Simulation summary

Formula; Space group; Theory; Result; expt.
orthorhombic BaV2O6; C222; HSE; theoretical least direct gap 4.40 eV; -
stannite Cu2HgSiTe4; I-42m; HSEsol; "theoretical least direct gap 0.90 eV; density 6.61 g/cm³; energy above competing phases -20 meV/atom"; density = 6.551 g/cm³ (stannite, 300 K, X-ray)
tetragonal Mg2InNbN4; I-42m; HSE; "theoretical least direct gap 3.48 eV; theoretical band gap with spin-orbit coupling 3.14 eV"; -
orthorhombic CsCuZrSe3; Cmcm; HSE; "theoretical least direct gap 1.01 eV; theoretical band gap with spin-orbit coupling 0.95 eV"; -
orthorhombic SnSO4; Pnma; HSE; theoretical least direct gap 5.49 eV; -
chalcopyrite Ga0.5Al0.5As; I-42d; HSE06+D3; "theoretical least direct gap 2.02 eV; theoretical band gap with spin-orbit coupling 1.91 eV; density 4.63 g/cm³; energy above competing phases 5 meV/atom"; -
TaMoTeF15; P-3; HSE; theoretical least direct gap 4.28 eV; -
BaSiO3; P212121; HSE; theoretical least direct gap 6.50 eV; -